- In3P2As in Imm2, (100) surface, 8.3 Å film: HSE06@PBE theoretical Eg^dir 1.838 eV
- BiNa6O8Sb in P2: PBE+D3 (remark: doubtful: it includes the strain energy of another functional's geometry) formation energy -1.57 eV per atom
- Sn2GeSeTe2 in P3m1, As substituting for Te (next to 3 Ge and 3 Sn), 1 in 8: PBEsol substitution energy E_sub 0.52 eV
- (001)-oriented RhRu2 surface in Cmcm, thickness t = 6.4 Å: r²SCAN (remark: doubtful: it includes the strain energy of another functional's geometry) specific surface energy 2.65 J/m2
- S3TeW2 in Pmn21, sheet, 2-layer slab: HSE06@PBE theoretical Eg^dir 1.274 eV
- half-Heusler TiPdSn in F-43m: PBEsol theoretical band gap 0.50 eV
- (001)-oriented CdSb4 surface in P21/c, thickness t = 13.6 Å: PBE specific surface energy 0.29 J/m2
- HfSnS4, (110) film, about 8 Å thick ({100} on the underlying cubic axes), with O for the outermost S: PBEsol average nearest-neighbor distance 2.316 Å, thickness between the outermost atoms 6.003 Å, distance from a substituted site to the nearest host atom in the film 1.890 Å